Computed values

r²SCAN molecular dynamics run on cubic GaAs (gallium monoarsenide) [F-43m, cubic], arsenic recoil atom, T = 0 K, 144 atoms, CN = 4 (Ga), initial velocity along [-0.2 -1 -0.57], 29° off the PKA→bonded neighbor vector, impact parameter b = 1.2 Å to Ga 2.1 Å ahead (remark: not checked against measurements; from the kinematics of one head-on collision with a free atom) finished: E_min of Xe ions to transfer Ed (any surviving defect) = 23.3 eV, minimum electron kinetic energy to reach the recoil threshold for any residual lattice damage = 496 keV